{"compound": "indium gallium oxide (amorphous, 1 In per 1 Ga)", "system": "O atom (neighbours Ga at 1.81 Å (which has 4 O), In at 2.11 Å (6 O), In at 2.16 Å (6 O)), defect-free quenched model 2 in its rearranged, lower-energy state, convolved with a 1 eV broadening function, energy axis calibrated on the observed ZnO peak", "method": "r2SCAN with half a core hole", "remark": "such values missed their lab check; a learned potential made the glass", "oxygen K-edge XAS onset (0.25 Mb cross-section threshold) [eV]": 531.82, "centroid energy of the O K-edge absorption spectrum between 528 and 548 eV [eV]": 538.70, "energy position of peak 1 of 3 in the O K-edge X-ray absorption near-edge structure [eV]": 534.0, "E_peak (O K-edge XAS, 2nd of 3 peaks) [eV]": 539.1, "oxygen K-edge NEXAFS peak position (3rd peak out of 3) [eV]": 541.6}